| formula | space group | case | theory | result |
|---|---|---|---|---|
| 2H-AlN | - | uniaxially strained by -0.5% along [0001] | PBEsol+D3(BJ) | hole eff. mass (directional harmonic avg.) 0.647 m0 |
| ZrTi6N7 | C2/m | +1.6% biaxial strain in the (001) plane | PBEsol | mean atomic volume 10 A^3/atom |